Experiment gives MnBi (P63/mmc) a saturation moment per atom of 1.98 μB (0 K). At the r2SCAN meta-GGA level, MnBi (space group P63/mmc) shows a magnetic moment of 1.8 Bohr magnetons per atom. At the DFT-LDA level, InGaTe2 (space group P-6m2) shows a calculated bandgap energy of 0.1 eV. At the vdW-DF-cx level, intermetallic PdAuAg6 (space group No. 123) shows a density of electronic states g(E) within roughly 0.2 eV on either side of the Fermi level of 0.223 states/eV per atom. At the r2SCAN meta-GGA level, cobalt cadmium nitride (Co3CdN) (space group No. 221) (treated as non-magnetic) shows a density of electronic states g(E) within roughly 0.4 eV on either side of the Fermi level of 1.229 states/eV per atom. At the DFT-LDA level, GeSiN2O (space group No. 8) (biaxially strained by +1.5% in the (001) plane) shows an a of 5.683 Å, a lattice constant b of 9.176 Å, a c-axis length of 4.938 Å, a ρ of 3.733 g/cm3, a ⟨dNN⟩ of 1.707 Å and a shortest Si–neighbor distance in the first coordination shell of 1.637 Å. At the PBE+D3(BJ) level, LaOBiS2 (space group P4/nmm) shows an E_form of -1.9 eV per atom. At the PET-OMAD-S (machine-learned potential) level, InGa5P6 (space group P3m1) shows an E_form of -0.3 eV per atom. At the BLYP+D3 level, InAl3NAs3 (space group No. 8) (biaxially strained by +3% in the (001) plane) shows a calculated smallest valence-to-conduction band gap at the same k-point of 0.626 eV.